First-principles data

Ag₃Au₅Ga₆ in Amm2
functional: DFT (PBEsol)
energy of formation: -0.1 eV per atom